Q: What does BEEF-vdW give for ZrSc3N4 (Cmmm)?
A: The density of states N(E) averaged over approximately E_F ± 0.4 eV is 0.165 states/eV per atom.

Task: estimate the GGA-PBEsol result for a neutral Sn_i center in Sn4Cu3Au4Ni (Pmmm) (24 atoms per supercell).
Answer: density of states N(E) averaged over approximately E_F ± 0.4 eV 0.374 states/eV per atom

Q: What does GGA-PBEsol give for a neutral Zn-on-Sc antisite (next to 4 Al, 1 Pd and 3 Zn) in Sc4PdZnAl2 (R-3m) (32-atom cell)?
A: The density of states N(E) averaged over approximately E_F ± 0.4 eV is 0.691 states/eV per atom.

Task: estimate the HSE result for GaPt5Mg (P4/mmm).
Answer: density of states N(E) averaged over approximately E_F ± 0.4 eV 0.552 states/eV per atom

Q: What does HSE give for an Ag_Au center (8-fold site) in Au4LaBa3 (P4/mmm) (site fraction 1/16)?
A: The density of states N(E) averaged over approximately E_F ± 0.4 eV is 0.666 states/eV per atom.

Q: What does HSE give for Pt substituting for Au (site 3 of 4) in Pd3Au7 (C2/m) (14.3% Pt)?
A: The density of states N(E) averaged over approximately E_F ± 0.4 eV is 0.321 states/eV per atom.

Task: estimate the r²SCAN result for Al3CuFe2 (P4/mmm).
Answer: density of states N(E) averaged over approximately E_F ± 0.4 eV 0.749 states/eV per atom, degree of spin polarisation around E_F -50.51 % and maximum site-projected spin moment 1.682 μB

Q: What does r2SCAN+D4 give for a neutral H_i center in Ag2TeS (Cmc21) (32 atoms per supercell)?
A: The density of states N(E) averaged over approximately E_F ± 0.4 eV is 0.169 states/eV per atom.

Task: estimate the GGA-PBEsol result for a neutral H interstitial in SrMg3Ag2 (P6/mmm) (36-atom cell).
Answer: density of states N(E) averaged over approximately E_F ± 0.4 eV 0.486 states/eV per atom

Q: What does r²SCAN give for a Cu_Ni center in NiRuSc2 (P4/mmm) (site fraction 1/8)?
A: The density of states N(E) averaged over approximately E_F ± 0.4 eV is 0.431 states/eV per atom.

Task: estimate the BEEF-vdW result for a neutral V_Ru center (site 3 of 4) in Al2RhRu2Ta (P4mm) (48 atoms per supercell).
Answer: density of states N(E) averaged over approximately E_F ± 0.4 eV 0.552 states/eV per atom

Q: What does DFT-LDA give for B2 MnNi?
A: The density of states N(E) averaged over approximately E_F ± 0.4 eV is 0.716 states/eV per atom, the degree of spin polarisation around E_F is -46.54 % and the maximum site-projected spin moment is 3.627 μB.

Task: estimate the r2SCAN-L result for Al3Pt2 (P-3m1).
Answer: density of states N(E) averaged over approximately E_F ± 0.4 eV 0.191 states/eV per atom

Q: What does HISS give for a neutral Au vacancy (8-fold site) in MgAu6 (P4/mmm) (28-atom cell)?
A: The density of states N(E) averaged over approximately E_F ± 0.4 eV is 0.224 states/eV per atom.

Q: What does optB88-vdW give for an Au_Ga center (4-fold site) in Al4Ga3ZnSr2 (P-4m2) (site fraction 1/12)?
A: The density of states N(E) averaged over approximately E_F ± 0.4 eV is 0.265 states/eV per atom.

Task: estimate the SOGGA result for a Mg_V center in L12 Ir3V (site fraction 1/8).
Answer: density of states N(E) averaged over approximately E_F ± 0.4 eV 0.615 states/eV per atom